First-principles data

At the hybrid DFT (HSE06) level, nitrogen substituting for oxygen together with added hydrogen near the amorphous SiO2/amorphous InGaZnO4 interface (at a depth of 6.5 Å in amorphous InGaZnO4 from interface 1) (remark: one site in one model; a metastable level; the glass itself may hold the carrier; this method missed its lab check) shows a +1/0 trap level above the valence band edge of amorphous InGaZnO4 of 0.99 eV.

At the HISS level, C-on-O substitutional defect near the amorphous HfO2/amorphous InGaZnO4 heterointerface (at a depth of 3.1 Å in amorphous InGaZnO4 from interface 1) (remark: one site in one model; one charge is only metastable; includes a wider rearrangement of the stack; its depth differs with its charge; the same calculation in HSE06 missed its lab check) shows a +2/+1 trap level above the valence band edge of amorphous InGaZnO4 of 6.59 eV.

According to HISS, oxygen vacancy with incorporated sulfur near the interface between amorphous Al2O3 and the amorphous InGaZnO4 beneath it (at a depth of 5.1 Å in amorphous Al2O3 from interface 1) (remark: one site in one model; a metastable level in HSE06; the glass itself may hold the carrier; the passivant doesn't stay bonded at the defect; the defect moves or rebonds away from this site; includes a wider rearrangement of the stack; the same calculation in HSE06 missed its lab check) has a +5/+4 trap level above the valence band edge of amorphous InGaZnO4 of 0.43 eV.